β-Ga2O3, Fe dopant on a Ga site paired with a Zn dopant on a Ga site, charge +2, spin 3, on the Ga site with 4 O at a mean 1.84 Å and the Ga site with 6 O at a mean 2.00 Å, about C1 symmetry, nucleus: O with 2 Ga at 1.82 to 1.96 Å and 1 Fe at 1.98 Å, 1.98 Å from the atom with the most spin by PBEsol on HSE06 geometries (remark: the ground state is unsure; not a gapped ground state in this method) -> isotropic ¹⁷O hyperfine coupling a -13.9 MHz, axial ¹⁷O hyperfine coupling b (A∥ = a + 2b) -1.90 MHz, quadrupole coupling eQVzz/h of ¹⁷O 4.23 MHz, net spin on the atom (in its Voronoi cell) 0.208 electrons
Sb_Ti in a-TiN, unweighted average over sites by PBEsol on r²SCAN geometries (remark: not checked against measurements; a learned potential made the glass; sites were chosen for an easy hop of the host's atom) -> barrier to hop into a neighbouring Ti vacancy 0.41 eV
alpha-Al2O3 in R-3c, C on O's site next to interstitial Cu, charge 0, spin 1/2, about C1 symmetry, nucleus: Al with 5 O at 1.84 to 2.12 Å, 1 C at 1.93 Å and 1 Cu at 2.21 Å, 2.21 Å from the atom with the most spin by hybrid DFT (HSE06) (remark: the isotropic part lacks core polarization) -> isotropic ²⁷Al hyperfine coupling a 19.6 MHz, axial ²⁷Al hyperfine coupling b (A∥ = a + 2b) 3.54 MHz
the reaction Ru(Me-amd)2(CO)2* + O* → Ru(CH3NC(CH3)NCH2)(Me-amd)(CO)2* + OH* on Ru(0001) precovered with 7.5 O per nm², 1.59 nm² cell, Me-amd: N,N'-dimethylacetamidinate by rev-vdW-DF2 (remark: this method missed its lab check on clean surfaces' barriers) -> activation barrier from the separately adsorbed reactants 1.64 eV
ordered Hf0.5Zr0.5O2 in Pc, No. 7, C dopant on an O site paired with an O vacancy defect, polar orthorhombic phase, Hf and Zr in alternate (001) planes, charge -1, spin 1/2, on the O site with 1 Hf and 2 Zr at a mean 2.11 Å and the O site with 2 Hf and 2 Zr at a mean 2.19 Å, about C1 symmetry, nucleus: Hf with 6 O at 2.09 to 2.29 Å and 1 C at 2.15 Å, 6.35 Å from the atom with the most spin by hybrid DFT (HSE06) (remark: this charge is never the stable one) -> net spin on the atom (in its Voronoi cell) 0.018 electrons, net s spin on the atom (in its PAW sphere) 0.001 electrons, net p spin on the atom (in its PAW sphere) 0.001 electrons, net d spin on the atom (in its PAW sphere) 0.015 electrons
Ir(111) slab with a p(2×2) array of O adatoms in threefold fcc positions (¼ monolayer), surface Ir atom (bonded to 9 Ir, and to Cl of the adsorbate; 1.2 Å below the adsorbate-free surface's top heavy atom; one of 2 alike) beside intact adsorbed NbCl5, surface coverage 0.98 nm⁻² by PBEsol ΔSCF on r²SCAN+rVV10 geometries (remark: its lab check passed, but had no case like this; partly dissociated, with a bond stretched by over 18%; at best metastable, as a reacted form is lower; a bond of the surface opens) -> core-level Ir 4f7/2 binding energy (from the Fermi level, calibrated to one measured line) 60.52 eV, core-level Ir 4f7/2 binding-energy shift (relative to the substrate's own line) -0.29 eV
cubic InP in F-43m, No. 216, Mg dopant on an In site paired with a P vacancy defect, charge +2, atom: In with 3 P at 2.49 to 2.50 Å, 3.1 Å from the defect by PBEsol ΔSCF on r²SCAN geometries (remark: such values missed their lab check, which had only other elements; one k-point can split like atoms by about 0.3 eV) -> core-level In 3d binding-energy shift (relative to the perfect crystal) 0.95 eV
isolated neutral Ru–Pb atom pair, lowest-lying state found, central collision (b = 0), energy in the centre-of-mass frame by scalar-relativistic CCSD(T) (remark: not checked against measurements; lacks spin-orbit coupling, which matters here) -> distance of closest approach (at 1 eV) 1.996 Å, distance of closest approach (at 3 eV) 1.914 Å, distance of closest approach (at 100 eV) 1.259 Å, distance of closest approach (at 300 eV) 1.001 Å
CMo in P-6m2, No. 187, Mn diffusing interstitially by DFT (r2SCAN) -> Bader charge of Mn (in the lowest state) 0.18 e, magnetic moment of Mn (in the lowest state) 0 μB, relaxation volume (in the lowest state) 14.9 Å³, shortest Mn-C distance (in the lowest state) 1.73 Å
diamond(100)-(2×1) whose dimer atoms each carry one H, with 1.0 HF adsorbed per nm², in-plane supercell area: 1.01 nm2 by HSE06//r²SCAN+rVV10 (remark: a rebuilt layer, which a real surface needn't reach; r2SCAN+rVV10 missed its lab check on level shifts) -> shift of the vacuum level from the unmodified surface (against the potential deep in the slab) 0.26 eV
amorphous In-Zn-O with In:Zn = 1:3, 81 O atoms, quenched structure 6, no defects by r²SCAN with semicore states (remark: such values missed their lab check; a learned potential made the glass) -> mean size of the quadrupole coupling C_Q of ¹⁷O (over all) 2.52 MHz, mean size of the quadrupole coupling C_Q of ¹⁷O (over the 10 bonded to 3 metals) 3.67 MHz, mean size of the quadrupole coupling C_Q of ¹⁷O (over the 71 bonded to 4 metals) 2.35 MHz
the reaction Al(C2H5)F2* → AlF2* + C2H5* on Al/Ru-terminated RuAl(110) by harmonic transition-state theory on optB88-vdW//rev-vdW-DF2 (remark: the same calculation in rev-vdW-DF2 missed its lab check on barriers) -> log10 of the forward rate constant in s⁻¹ (200 °C) 12.5, log10 of the forward rate constant in s⁻¹ (300 °C) 12.6, log10 of the forward rate constant in s⁻¹ (400 °C) 12.7, log10 of the backward rate constant in s⁻¹ (300 °C, per site at unit coverages) 11.2, log10 of the reaction probability per collision from the gas (300 °C) 0.0